- NaGeNS (space group Pmn21): r2SCAN+rVV10 with independent particles and HSE06's gap, at long wavelengths static birefringence Δn (IPA) 0.184, static refractive index in the independent-particle approximation 2.14
- MgPd6SnB (space group P4/nmm): r2SCAN cell volume per atom 15 Å³ per atom
- Ba2NaO (space group I4/mcm): r2SCAN+rVV10 net magnetic moment μ 0.0 Bohr magnetons per atom
- β-SnF2 (space group P212121): r2SCAN with independent particles and HSE06's gap, where absorption reaches 1 per μm (remark: by direct transitions alone, 0.70 eV above the indirect gap) photon energy at α = 1 × 10⁴ cm⁻¹ 4.91 eV
- Al3GaZn2Ti2 (space group Cmmm): r2SCAN net magnetic moment μ 0.0 Bohr magnetons per atom
- NbS2BrCl (space group P-1): r2SCAN+rVV10 crystallographic density D_x 3.91 g cm⁻³, energy relative to the most stable decomposition products 1 meV per atom, cohesion energy 4.29 eV/atom
- NbTi4N5 (space group R-3m): r2SCAN ΔE_f -1.8 eV/atom
- Zn4Y3RbTe2 (space group R3m): r2SCAN ΔE_f -0.9 eV/atom
- Sr4NaB3N6 (space group Im-3m), gap: G0W0: the Bethe-Salpeter equation (on r2SCAN's bands) BSE binding energy of the lowest singlet exciton 0.632 eV, E(S_1) − E(T_1) 131.8 meV
- HoOBr (space group P4/nmm): r2SCAN+D4 lowest zone-center optical phonon frequency 71 cm⁻¹, maximum zone-center phonon frequency with LO-TO splitting 598 cm⁻¹, smallest principal static dielectric constant 5.49
- BeLi2SbH (space group R3m): r2SCAN electron effective mass 0.41 m₀
- RhH (space group P42/mmc): PBEsol ΔE_f 0.1 eV/atom
- In3Y5 (space group P63/mcm), wavelength: 633, thickness: 10: r2SCAN, from the optical spectrum plasma frequency of the conduction electrons 1.63 eV
- K2NbO3(OH) (space group P21): r2SCAN ΔE_f -2.3 eV/atom
- ThSbAs (space group I4/mmm): r2SCAN r2SCAN resistivity of a square wire of width 8 nm at 300 K 39.4 μΩ·cm
- WLiO2N (space group Cc): r2SCAN+rVV10 crystallographic density D_x 7.49 g cm⁻³, energy relative to the most stable decomposition products 108 meV per atom, cohesion energy 5.86 eV/atom